Relaxed structures from a DFT study of the In vacancy at the P core of the 30° Shockley partial in InP (F-43m)

They can include metastable forms and reference structures, such as a clean host or a free molecule. Learned potentials proposed many of the starting structures, and made any amorphous part.

The defect in the dipole's cell (In287P288, charge -2, net moment 1 μB), relaxed in r2SCAN:
575
Lattice="22.3452 -20.4671 0.9988 21.172 20.4671 -0.9253 0 0 16.707" pbc="T T T"
P 13.009 9.804 -0.412
In 27.539 7.216 -0.255
P 27.508 9.771 -0.256
In 15.436 10.633 -0.276
In 29.904 10.642 -0.338
P 17.877 6.372 -0.228
P 25.133 6.37 -0.195
In 20.291 7.215 -0.192
P 20.282 9.776 -0.207
In 22.695 10.627 -0.202
P 15.474 13.198 -0.25
P 22.711 13.186 -0.161
In 17.899 14.044 -0.171
In 25.12 14.042 -0.194
In 17.908 3.808 -0.149
In 25.198 3.814 -0.134
P 17.979 16.603 -0.076
P 25.165 16.597 -0.112
In 20.407 17.471 -0.054
In 22.906 0.409 0.03
P 20.502 -0.433 0.059
In 15.649 0.407 0.129
P 18.274 -3.828 0.227
In 20.677 -2.984 0.184
In 27.99 -2.979 0.237
In 13.507 -2.959 0.348
P 13.262 -0.425 0.335
P 30.529 -7.221 0.391
P 32.977 -3.735 0.368
In 11.174 -6.566 0.492
In 32.951 -6.317 0.482
P 11.223 -4.069 0.501
P 8.735 -7.289 0.622
In 6.394 -2.998 0.743
In 35.421 -2.926 0.849
P 6.483 -0.441 0.897
In 4.141 0.465 1.016
P 42.981 -0.438 1.103
In 40.585 0.424 1.169
P 4.433 3.006 1.242
P 35.624 -0.393 1.281
In 6.901 3.812 1.299
P 6.939 6.381 1.417
P 10.349 -0.508 1.538
In 35.928 3.884 1.519
P 11.835 2.682 1.615
P 35.97 6.434 1.559
In 9.382 7.207 1.614
P 33.521 3.125 1.69
In 31.141 7.284 1.703
P 31.128 9.827 1.732
In 11.798 10.676 1.66
In 14.123 3.763 1.819
P 14.226 6.355 1.752
P 28.756 6.383 1.827
In 16.637 7.206 1.847
P 16.651 9.776 1.82
In 26.316 10.641 1.84
In 28.816 3.823 1.888
P 21.514 6.373 1.902
In 23.924 7.223 1.893
P 23.907 9.783 1.883
In 19.068 10.626 1.879
P 19.1 13.188 1.919
P 26.331 13.198 1.876
In 21.516 14.044 1.936
P 31.26 -0.452 1.978
P 19.154 2.97 1.954
P 26.416 2.968 1.957
In 21.563 3.813 1.969
P 21.587 16.604 2.029
In 24.005 17.469 2.001
P 24.158 -0.442 2.113
In 19.274 0.417 2.144
In 26.558 0.413 2.072
P 16.88 -0.425 2.224
P 19.54 -17.482 2.299
In 21.95 -16.621 2.251
P 22.012 -14.061 2.337
In 24.432 -13.213 2.341
In 21.985 -6.39 2.346
P 21.916 -3.836 2.273
In 17.053 -2.972 2.316
In 24.327 -2.993 2.275
In 33.508 0.658 2.332
In 17.201 -13.192 2.4
P 24.448 -10.652 2.375
P 17.199 -10.64 2.431
In 19.606 -9.789 2.381
In 26.871 -9.809 2.418
P 19.575 -7.236 2.368
P 26.855 -7.247 2.388
P 29.229 -3.835 2.359
In 31.651 -2.949 2.394
In 14.738 -6.377 2.461
In 29.278 -6.393 2.461
P 14.671 -3.838 2.451
In 10.046 -2.94 2.457
P 31.728 -10.675 2.559
In 12.372 -9.817 2.571
P 12.353 -7.277 2.616
P 34.166 -7.211 2.598
In 7.564 -6.392 2.719
In 8.076 0.407 2.748
In 36.603 -6.397 2.826
P 7.638 -3.843 2.772
P 36.666 -3.836 2.919
In 39.116 -3.007 3.018
P 3.006 -0.438 3.102
P 39.38 -0.457 3.237
In 0.618 0.436 3.161
In 36.987 0.374 3.351
P 8.179 2.924 3.362
P 37.103 2.958 3.572
In 10.685 3.663 3.614
P 10.596 6.283 3.709
In 34.772 7.266 3.666
In 32.375 3.983 3.806
P 32.341 6.511 3.796
In 12.995 7.206 3.814
P 13.007 9.79 3.767
In 29.923 10.663 3.831
P 15.468 2.943 3.93
P 17.87 6.358 3.944
In 27.547 7.236 3.916
P 27.522 9.792 3.918
In 15.431 10.634 3.896
P 15.461 13.201 3.927
P 30.029 2.967 3.964
In 17.879 3.787 4.016
In 25.199 3.82 4.036
P 25.142 6.377 3.977
In 20.284 7.21 3.983
P 20.285 9.774 3.967
In 22.698 10.633 3.973
P 22.728 13.194 4.012
In 17.887 14.041 4.008
In 25.14 14.061 3.976
In 30.114 0.387 4.106
P 22.798 2.968 4.062
P 17.957 16.601 4.112
P 25.227 16.622 4.057
In 20.381 17.465 4.124
P 13.051 -0.45 4.208
P 20.551 -0.437 4.21
P 27.722 -0.45 4.198
In 15.459 0.374 4.242
In 22.943 0.415 4.19
P 23.148 -17.472 4.336
In 25.577 -16.617 4.338
In 18.324 -16.629 4.396
P 25.64 -14.056 4.433
In 20.8 -13.208 4.431
P 23.203 -7.242 4.442
P 18.297 -3.837 4.392
P 25.556 -3.845 4.382
In 20.694 -2.987 4.354
In 27.975 -2.992 4.421
P 18.391 -14.066 4.475
In 28.073 -13.218 4.494
P 20.811 -10.648 4.467
P 28.096 -10.649 4.516
In 15.998 -9.795 4.531
In 23.227 -9.8 4.459
P 15.966 -7.249 4.527
In 18.364 -6.385 4.46
In 25.623 -6.401 4.465
P 32.991 -3.724 4.543
P 13.6 -10.662 4.625
In 30.524 -9.794 4.627
P 30.533 -7.217 4.569
In 13.485 -2.894 4.55
In 11.113 -6.33 4.667
In 32.955 -6.31 4.658
P 11.068 -3.761 4.678
P 8.737 -7.257 4.797
In 6.48 -2.97 4.889
P 6.814 -0.416 4.945
In 35.461 -2.969 5.02
In 4.362 0.426 5.12
In 33.594 0.65 5.132
P 42.899 -0.441 5.287
In 40.509 0.428 5.371
P 4.473 2.983 5.406
In 6.928 3.797 5.442
P 35.844 -0.47 5.484
P 6.947 6.369 5.576
In 35.954 3.892 5.678
P 35.978 6.439 5.742
In 9.386 7.188 5.76
In 11.796 10.672 5.832
P 11.841 2.848 5.891
P 33.564 3.101 5.862
P 14.223 6.352 5.932
In 31.134 7.297 5.901
P 31.125 9.838 5.912
In 14.248 3.772 6.003
In 28.804 3.83 6.03
P 28.751 6.39 5.999
In 16.643 7.206 6.017
P 16.649 9.774 5.992
In 26.309 10.623 6.015
P 19.163 2.972 6.115
P 26.407 2.97 6.129
In 21.571 3.813 6.139
P 21.516 6.372 6.075
In 23.925 7.218 6.065
P 23.901 9.775 6.058
In 19.069 10.623 6.052
P 19.102 13.185 6.09
P 26.305 13.176 6.059
In 21.518 14.046 6.104
In 24.009 17.483 6.149
P 31.464 -0.38 6.181
P 21.593 16.606 6.19
P 16.924 -0.431 6.267
P 24.131 -0.444 6.303
In 19.313 0.418 6.269
In 26.521 0.415 6.272
In 21.935 -16.616 6.428
P 19.522 -17.479 6.476
P 22.005 -14.057 6.514
In 24.424 -13.201 6.516
P 24.447 -10.641 6.55
In 21.984 -6.39 6.527
P 21.912 -3.836 6.456
P 29.255 -3.811 6.532
In 17.083 -2.973 6.473
In 24.323 -2.994 6.455
In 12.201 0.323 6.473
In 17.208 -13.189 6.577
P 17.201 -10.637 6.617
In 19.608 -9.789 6.562
In 26.872 -9.799 6.594
P 19.574 -7.235 6.551
P 26.863 -7.235 6.564
In 14.756 -6.415 6.622
In 29.288 -6.375 6.636
P 14.713 -3.878 6.57
In 31.679 -2.905 6.57
P 31.732 -10.692 6.728
In 12.372 -9.82 6.703
P 12.355 -7.279 6.694
P 34.163 -7.216 6.775
In 7.535 -6.439 6.902
In 9.948 -3.087 6.9
In 36.599 -6.403 7.015
P 7.542 -3.897 6.993
P 36.653 -3.843 7.127
In 39.095 -2.994 7.206
P 3.037 -0.421 7.172
In 7.726 0.424 7.209
In 0.638 0.435 7.271
P 39.321 -0.441 7.46
In 36.928 0.451 7.605
P 8.105 2.954 7.574
P 9.98 -0.622 7.741
P 37.104 3.007 7.762
In 34.76 7.279 7.841
In 10.588 3.718 7.9
P 10.578 6.311 7.891
P 13.006 9.788 7.942
In 32.361 3.899 7.954
P 32.35 6.453 7.961
In 12.996 7.207 7.996
In 29.907 10.646 8.012
P 15.542 2.968 8.131
P 29.992 3.001 8.128
P 17.886 6.384 8.121
In 27.542 7.218 8.097
P 20.283 9.781 8.145
P 27.512 9.774 8.097
In 15.434 10.627 8.073
P 15.471 13.192 8.103
In 30.166 0.453 8.211
P 22.795 2.967 8.241
In 17.947 3.826 8.192
In 25.2 3.816 8.216
P 25.135 6.372 8.156
In 20.301 7.222 8.159
In 22.696 10.628 8.15
P 22.704 13.185 8.191
In 17.896 14.041 8.18
In 25.112 14.039 8.154
P 25.142 16.593 8.238
P 27.77 -0.431 8.347
P 17.977 16.601 8.275
In 20.404 17.47 8.294
P 20.514 -0.43 8.396
In 15.852 0.429 8.397
In 22.916 0.412 8.379
P 23.153 -17.474 8.499
In 25.582 -16.619 8.49
In 20.689 -2.981 8.535
P 13.52 -0.481 8.527
In 18.336 -16.618 8.583
P 25.64 -14.058 8.595
In 20.803 -13.204 8.611
P 20.816 -10.645 8.645
In 23.231 -9.795 8.638
P 23.209 -7.237 8.619
In 18.355 -6.384 8.639
In 25.628 -6.392 8.64
P 18.288 -3.83 8.575
P 25.567 -3.834 8.557
In 27.987 -2.976 8.589
P 18.395 -14.058 8.656
In 28.075 -13.229 8.655
P 28.095 -10.658 8.687
In 15.984 -9.796 8.714
P 15.953 -7.245 8.718
P 30.529 -7.226 8.742
P 32.977 -3.737 8.722
In 13.559 -3.028 8.671
P 13.573 -10.635 8.799
In 30.523 -9.804 8.794
In 11.183 -6.562 8.836
In 32.951 -6.319 8.835
P 11.233 -4.052 8.843
P 8.74 -7.282 8.973
In 6.364 -3.002 9.085
In 35.422 -2.927 9.203
P 6.415 -0.44 9.211
In 4.084 0.467 9.341
P 42.98 -0.438 9.449
In 40.584 0.423 9.519
P 35.627 -0.394 9.636
P 4.419 3.004 9.595
In 6.88 3.827 9.648
P 6.927 6.389 9.767
In 35.928 3.884 9.872
P 35.97 6.434 9.913
P 9.989 -0.643 9.986
P 33.521 3.125 10.043
In 9.369 7.202 9.951
In 11.797 10.672 10.012
P 11.886 2.925 10.065
P 14.238 6.381 10.111
In 31.142 7.284 10.056
P 31.129 9.828 10.084
In 14.296 3.816 10.188
In 28.815 3.823 10.242
P 28.756 6.384 10.18
In 16.66 7.222 10.2
In 23.927 7.221 10.246
P 16.652 9.785 10.175
P 23.902 9.778 10.236
In 19.072 10.63 10.232
In 26.311 10.627 10.192
P 26.309 13.182 10.229
P 31.26 -0.45 10.331
P 19.17 2.975 10.306
P 26.414 2.969 10.311
In 21.578 3.818 10.321
P 21.517 6.376 10.255
P 19.097 13.191 10.273
In 21.512 14.045 10.289
In 26.553 0.414 10.429
P 21.577 16.604 10.382
In 23.992 17.471 10.353
P 24.15 -0.439 10.473
In 12.249 0.418 10.517
In 19.332 0.424 10.501
In 21.948 -16.62 10.601
P 21.917 -3.833 10.631
In 24.329 -2.99 10.631
P 16.939 -0.424 10.563
P 19.538 -17.483 10.651
P 22.01 -14.061 10.689
In 24.429 -13.211 10.69
P 24.445 -10.65 10.726
In 19.607 -9.789 10.737
P 19.576 -7.234 10.726
P 26.854 -7.245 10.739
In 21.987 -6.388 10.702
P 29.228 -3.832 10.709
In 17.093 -2.975 10.67
In 31.65 -2.948 10.746
In 33.51 0.658 10.685
In 17.201 -13.192 10.757
P 17.2 -10.639 10.792
In 26.868 -9.807 10.766
In 14.751 -6.398 10.818
In 29.276 -6.39 10.809
P 14.704 -3.846 10.795
In 9.976 -3.104 10.826
P 31.728 -10.683 10.906
In 12.375 -9.822 10.92
P 12.358 -7.277 10.961
P 34.166 -7.215 10.951
In 7.54 -6.432 11.07
P 7.567 -3.884 11.127
In 7.844 0.427 11.149
In 36.603 -6.399 11.179
P 36.667 -3.838 11.273
In 39.118 -3.008 11.371
P 2.992 -0.436 11.452
In 0.605 0.435 11.514
P 39.385 -0.458 11.593
In 36.991 0.373 11.705
P 8.14 2.932 11.725
P 37.104 2.958 11.925
In 34.773 7.267 12.019
In 10.602 3.728 12.104
P 10.58 6.319 12.066
P 32.342 6.512 12.149
P 13.006 9.789 12.121
In 32.375 3.984 12.159
In 13 7.209 12.185
In 29.925 10.656 12.185
P 15.512 2.971 12.323
P 30.029 2.968 12.317
P 17.879 6.373 12.303
P 25.143 6.376 12.332
In 20.296 7.218 12.339
In 27.548 7.234 12.271
P 20.285 9.779 12.322
P 27.522 9.789 12.272
In 15.431 10.635 12.254
In 22.698 10.632 12.328
P 15.461 13.202 12.282
In 25.132 14.054 12.332
P 22.798 2.968 12.421
In 17.933 3.811 12.381
In 25.2 3.818 12.393
P 22.72 13.193 12.366
In 17.887 14.042 12.365
P 25.203 16.615 12.412
In 30.114 0.388 12.459
P 17.957 16.601 12.468
In 20.382 17.466 12.483
P 20.542 -0.433 12.597
P 27.722 -0.449 12.553
In 15.644 0.424 12.616
In 22.94 0.415 12.558
P 23.14 -17.473 12.688
In 25.565 -16.613 12.69
P 25.557 -3.845 12.738
In 20.702 -2.984 12.716
In 18.325 -16.63 12.75
P 18.393 -14.067 12.83
P 25.633 -14.053 12.784
In 20.802 -13.209 12.785
In 28.061 -13.209 12.847
P 20.813 -10.649 12.822
In 23.228 -9.8 12.813
P 23.204 -7.242 12.796
In 18.367 -6.385 12.819
In 25.624 -6.401 12.818
P 18.303 -3.832 12.76
In 27.976 -2.992 12.774
P 13.21 -0.415 12.758
P 28.092 -10.643 12.866
In 15.997 -9.79 12.891
P 15.965 -7.239 12.897
P 30.532 -7.211 12.915
P 32.992 -3.723 12.895
In 13.475 -2.965 12.861
P 13.601 -10.66 12.978
In 30.52 -9.785 12.97
In 11.122 -6.363 13.024
In 32.955 -6.308 13.009
P 11.065 -3.783 13.034
P 8.736 -7.262 13.149
In 6.452 -2.993 13.26
P 6.755 -0.434 13.347
In 35.463 -2.969 13.373
In 4.318 0.429 13.489
In 33.595 0.651 13.485
P 42.908 -0.441 13.652
In 40.514 0.426 13.728
P 35.846 -0.469 13.837
P 4.456 2.986 13.76
In 6.904 3.815 13.823
P 6.935 6.385 13.928
In 35.955 3.893 14.031
P 35.978 6.44 14.096
In 9.364 7.229 14.119
P 33.565 3.102 14.215
In 11.797 10.68 14.188
P 11.81 2.914 14.283
P 14.22 6.356 14.297
In 31.135 7.296 14.256
P 16.649 9.776 14.349
P 31.125 9.837 14.268
In 14.246 3.778 14.392
In 28.804 3.83 14.384
P 21.514 6.369 14.433
P 28.751 6.389 14.354
In 16.642 7.208 14.38
In 23.924 7.215 14.421
P 23.898 9.772 14.413
In 19.069 10.624 14.409
In 26.306 10.619 14.37
P 19.103 13.186 14.446
P 26.301 13.171 14.412
P 31.466 -0.379 14.534
P 19.162 2.971 14.489
P 26.407 2.969 14.486
In 21.573 3.81 14.501
In 21.519 14.046 14.462
P 21.595 16.606 14.549
In 24.012 17.482 14.517
In 26.522 0.414 14.628
P 16.876 -0.424 14.717
P 24.131 -0.446 14.665
In 19.285 0.418 14.66
P 19.522 -17.481 14.83
In 21.934 -16.618 14.783
P 21.913 -3.838 14.817
In 17.072 -2.973 14.833
In 24.325 -2.996 14.813
P 22.006 -14.058 14.868
In 17.208 -13.188 14.931
In 24.424 -13.202 14.874
P 24.449 -10.642 14.904
In 19.609 -9.789 14.917
In 26.874 -9.799 14.95
P 19.575 -7.235 14.909
P 26.865 -7.235 14.917
In 21.986 -6.392 14.883
P 14.683 -3.83 14.938
P 29.256 -3.811 14.885
In 31.681 -2.904 14.922
P 17.201 -10.636 14.973
In 14.744 -6.384 14.984
In 29.29 -6.375 14.988
In 12.06 0.428 14.954
P 31.725 -10.661 15.074
In 12.375 -9.824 15.059
P 12.357 -7.282 15.057
P 34.164 -7.209 15.127
In 7.532 -6.452 15.259
P 7.54 -3.913 15.344
In 9.949 -3.117 15.266
In 36.6 -6.4 15.37
P 36.654 -3.841 15.481
In 39.097 -2.993 15.562
P 3.051 -0.424 15.562
In 0.65 0.433 15.641
In 7.718 0.467 15.58
P 39.323 -0.441 15.816
P 8.133 2.987 15.917
In 36.929 0.452 15.959
P 9.937 -0.658 16.056
P 37.105 3.007 16.115
P 10.566 6.375 16.227
In 34.76 7.28 16.196
In 32.362 3.9 16.307
P 32.35 6.453 16.315
In 10.627 3.798 16.377
In 12.992 7.224 16.366
P 15.503 2.959 16.51
P 29.993 3 16.482
In 30.169 0.452 16.564
P 22.793 2.964 16.601
P 27.775 -0.434 16.699
P 23.152 -17.474 16.855
In 18.337 -16.619 16.937
In 25.58 -16.619 16.853
P 25.57 -3.838 16.912
P 18.396 -14.059 17.009
P 25.642 -14.058 16.953
In 20.805 -13.205 16.966
In 28.078 -13.228 17.023
P 28.096 -10.657 17.044
P 20.819 -10.647 16.999
In 23.233 -9.798 16.993
P 23.212 -7.24 16.973
In 18.35 -6.38 16.993
In 25.631 -6.395 16.995
In 15.98 -9.786 17.065
P 15.945 -7.234 17.07
P 13.572 -10.634 17.157
In 30.522 -9.798 17.155
